Calculated properties

Calculations on O substituting for N (site 2 of 2) in beta-Si3N4 (P63/m) (4.17% O) with DFT-PBE (remark: doubtful) yield a net spin magnetisation per cell of 0.423 μB and a largest local spin magnetic moment μ_spin of 0.020 μB.
Calculations on a neutral In vacancy (site 1 of 2) in In2Ga3AlP6 (P1) (24-atom cell) with DFT-PBE (remark: doubtful) yield a net spin magnetisation per cell of 0.426 μB and a largest local spin magnetic moment μ_spin of 0.128 μB.
Calculations on a neutral missing indium atom (v_In) (site 3 of 4) in In4GaAlN6 (P3m1) (36-atom supercell) with DFT (LDA) (remark: doubtful: the moment doesn't fit the electron count, so bands are partly filled on this k-mesh) yield a net spin magnetisation per cell of 2.75 μB and a largest local spin magnetic moment μ_spin of 0.439 μB.
With DFT-PBEsol, we obtain for substitutional silicon on the boron site (Si_B) in a sheet of BN (6.25% Si substitution) a net spin magnetisation per cell of 1 μB and a largest local spin magnetic moment μ_spin of 0.244 μB.
With DFT-PBEsol, we obtain for a neutral nitrogen self-interstitial (N_i) in ordered Ga0.5In0.5N (P3m1) (36-atom supercell) a net spin magnetisation per cell of 1.074 μB and a largest local spin magnetic moment μ_spin of 0.242 μB.
With hybrid DFT (HSE06), we obtain for a neutral missing nitrogen atom (v_N) (site 3 of 4) in GeSi2N4 (P2_1/m) (28-atom supercell) (remark: doubtful) a net spin magnetisation per cell of 0.000 μB and a largest local spin magnetic moment μ_spin of 0.000 μB.
With DFT-PBE, we obtain for substitutional ruthenium on the aluminum site (Ru_Al) (site 4 of 4) in ordered Al0.875In0.125P0.75As0.25 (C2) (1 of 14 replaced) (remark: doubtful) a net spin magnetisation per cell of 0.986 μB and a largest local spin magnetic moment μ_spin of 0.387 μB.
Calculations on a neutral missing silicon atom (v_Si) (site 2 of 2) in ordered Hf0.5Zr0.5SiO4 (I-4m2) (36-atom supercell) with DFT-PBEsol yield a net spin magnetisation per cell of 4 μB and a largest local spin magnetic moment μ_spin of 0.711 μB.